Crystal	System	Theory	Remark	Result
In3Al2GaSe6	sheet, +0.75% biaxial strain in its plane	PBE0@PBE	doubtful	CBM depth below vacuum 3.7 eV
rock-salt HLi	+2% biaxial strain in the (001) plane, other dimensions held	DFT-PBE	-	calculated band gap 2.8 eV